Simulation summary

* Rb3Sc2TiTe6 (C2/m): r²SCAN+rVV10 occupation n_4p per Rb atom 6.0, occupied Rb 4p band centre relative to the VBM -11.98 eV, occupation n_3d per Sc atom 1.6, occupation n_3d per Ti atom 2.6, occupied Ti 3d band centre relative to the VBM -1.67 eV, occupation n_5s per Te atom 1.8
* RbWO(P2O7) (P21/c): r²SCAN+U occupation n_2p per O atom 5.0, occupied O 2p band centre relative to the VBM -4.53 eV
* LiPdCd2 (Fm-3m): r2SCAN occupation n_4d per Pd atom 9.6, occupied Pd 4d band center relative to the Fermi level -2.89 eV, occupation n_4d per Cd atom 10, occupied Cd 4d band center relative to the Fermi level -9.07 eV
* C22H24Cl4Cu2N6S2 (P-1): r²SCAN+rVV10 occupation n_2p per C atom 2.7, occupied C 2p band centre relative to the VBM -5.57 eV, occupation n_3p per S atom 3.9, occupied S 3p band centre relative to the VBM -3.01 eV, occupation n_3p per Cl atom 5.6, occupied Cl 3p band centre relative to the VBM -1.75 eV